Calculated properties

| Crystal | Space group | Case | Functional | Remark | Result |
|---|---|---|---|---|---|
| In3Sn5 | Pmmm | neutral V_Sn (site 2 of 4), 32-atom cell | LDA | - | D(E) averaged from about 0.4 eV below to about 0.4 eV above EF 0.504 states/eV per atom |
| Sr2AuAsO6 | C2/m | - | LDA | doubtful: it includes the strain energy of another functional's geometry | enthalpy of formation -2.10 eV/atom |
| In3Ga2P4Sb | Cm | (010) surface, 6.2 Å film | HSE06 | - | computed Eg (direct) 1.280 eV |
| L12 VPd3 | - | (1 1 1)-oriented surface, 8.9 Å film | PBEsol | doubtful: the cell isn't fully relaxed | surface energy γ 1.88 J/m^2 |
| Ta6Fe7 | R-3m | - | r2SCAN | - | mean atomic volume 14.3 Å^3/atom |
| In3Ga2AlN6 | P2 | O_N (next to 2 Ga and 2 In), 1 in 12 | HSE06 | - | computed widest gap in the density of states around EF 1.409 eV; computed energy gap between occupied and unoccupied states 0.000 eV |
| Au4Al | P213 | (0 0 1)-oriented surface, 3.5 Å film | PBEsol | doubtful | work function 4.85 eV |
| HfNi7As2 | I4/mmm | (1 0 0)-oriented surface, 7.4 Å film | PBEsol | - | work function 4.50 eV |
| Hf2MoPd | P4/mmm | (1 1 0)-oriented surface, 9.3 Å film | vdW-DF-cx | doubtful: it includes the strain energy of another functional's geometry | surface energy γ 2.50 J/m^2 |
| Zr5C4N | Immm | (0 1 0)-oriented surface, 7.0 Å film | r2SCAN+SOC | doubtful: it includes the strain energy of another functional's geometry | surface energy γ 1.71 J/m^2 |
| PbCdSnS3 | P3m1 | - | PET-OMat-S (machine-learned potential) | - | elastic stiffness constant C44 24.34 GPa; Voigt-Reuss-Hill Poisson ratio ν_VRH 0.341; aggregate compressional wave velocity VP 3.717 km s⁻¹; polycrystalline transverse sound velocity 1.825 km s⁻¹; elastic-constant Debye temperature TD 210.9 K |
| RbCrI3 | C2/m | (1 0 0)-oriented surface, 6.8 Å film | HSE12 | doubtful: the cell's symmetry or starting geometry may have kept it from a lower structure | electron affinity 2.88 eV |
| geikielite (MgTiO3) | R-3 | Na substituting for Ti, 1 in 8 | PBEsol | - | net spin magnetic moment per cell 3 Bohr magnetons; maximum atom-resolved spin moment 0.517 Bohr magnetons |
| Au3Ag2Zn2 | C2/m | (0 0 1)-oriented surface, 12.6 Å film | HSE06 | doubtful | D(E) averaged from about 0.2 eV below to about 0.2 eV above EF 0.267 states/eV per atom |
| MoPt2 | Cmcm | neutral O_i, 36-atom cell | r2SCAN | - | D(E) averaged from about 0.4 eV below to about 0.4 eV above EF 0.559 states/eV per atom |
| NaH3O2 | Pbca | sheet, 2 layers | HISS | - | ionization energy 7.30 eV |
| CaAg2Si2 | Fmmm | - | HISS | - | computed electronic band gap 0.00 eV |
| stannite Cu2CdSnTe4 | - | Fe_Cu, 12.5% Fe | r2SCAN50 | doubtful: the cells may be in different spin or electronic states, so their differences needn't come from the stated change | computed widest gap in the density of states around EF 2.299 eV; computed energy gap between occupied and unoccupied states 2.299 eV; net spin magnetic moment per cell 3 Bohr magnetons; maximum atom-resolved spin moment 3.076 Bohr magnetons |
| CsKIn3 | I4/mmm | - | PBEsol | doubtful: the cell and its end members may not have kept one structure | mixing enthalpy with respect to I4/mmm Cs2In3 and I4/mmm K2In3 12.27 meV per atom |
| CsCl-type TiRu | - | Cu_Ti, 6.25% Cu | r2SCAN | - | D(E) averaged from about 0.4 eV below to about 0.4 eV above EF 0.347 states/eV per atom |
| CaCo4Sn6 | I-42m | (0 0 1)-oriented surface, 4.6 Å film | PBEsol+DMFT | - | largest paramagnetic-state d-shell local moment at long times 0.482 Bohr magnetons; largest instantaneous d-shell moment m_inst 1.431 Bohr magnetons; mass enhancement m*/m 1.777 |
| CdZn2S3 | Imm2 | - | r2SCAN | - | unit-cell parameter a 3.899 Å; b lattice parameter 11.77 Å; lattice constant c 5.576 Å |
| Ti2Rh3 | I4/mmm | (0 0 1)-oriented surface, 22.4 Å film | rev-vdW-DF2 | - | D(E) averaged from about 0.2 eV below to about 0.2 eV above EF 0.685 states/eV per atom |
| IrSn2 | Fm-3m | As substituting for Sn, 1 in 16 | PET-OMAD-S (machine-learned potential) | - | energy of substitution 0.44 eV |
| CaSb3 | C2/m | neutral Ca_Sb (3-fold site), 32-atom cell, Sb-rich | MACE-MPA-0 (machine-learned potential) | - | E_form 0.77 eV |
| Sr2Pd | I4/mcm | (1 0 0)-oriented surface, 7.4 Å film | r2SCAN+D3(BJ)-ATM | - | surface energy γ 0.41 J/m^2 |
| Co2Ru4Ge2Si | Amm2 | - | optPBE-vdW | - | mean atomic volume 13.5 Å^3/atom |
| TaNbGe | Pnma | (001) surface, 12.7 Å film | HSE06 | - | D(E) averaged from about 0.2 eV below to about 0.2 eV above EF 0.435 states/eV per atom |
| CaZnSbH | R-3m | (11-20) surface, 10.8 Å film | HSE06 | - | separation of the film's two opposite outermost atomic planes 9.271 Å; smallest interatomic separation 1.672 Å |
| BaSrAu4 | P6/mmm | (11-20)-oriented surface, 4.8 Å film | PBEsol | - | computed electronic band gap 0.00 eV |
| Zr3Cu4Al2 | C2/m | - | HSE06 | - | D(E) averaged from about 0.2 eV below to about 0.2 eV above EF 0.493 states/eV per atom |
| Ca2Cu3Zn | P63/mmc | (10-10)-oriented surface, 9.2 Å film | r2SCAN+rVV10 | - | surface energy γ 0.87 J/m^2 |